| crystal | case | method | min. O-Hf bond distance [Å] | length of the longest oxygen–hafnium bond [Å] |
|---|---|---|---|---|
| hydroxylated monoclinic HfO2(-111), with 2.3 terminal OH and 2.3 bridging OH per nm² | surface O atom (bonded to 3 Hf; 1.7 Å below the surface's top heavy atom; one of 3 alike) | r²SCAN+rVV10 | 2.07 | 2.15 |